First-principles data

bare W(110) surface, surface W atom (bonded to H and 10 W, and to C and Al of the adsorbate; 0.1 Å above the adsorbate-free surface's top heavy atom) beside reacted AlEt3 (split into C2H5Al (on W) and 2 × C2H5 (on W)), θ = 0.88 nm⁻² / RPBE ΔSCF on r2SCAN+rVV10 geometries (remark: its lab check passed, but had no case like this; other products may be lower) / core-level W 4f7/2 binding energy (from the Fermi level, calibrated to one measured line): 31.34 eV / core-level W 4f7/2 binding-energy shift (relative to the substrate's own line): -0.05 eV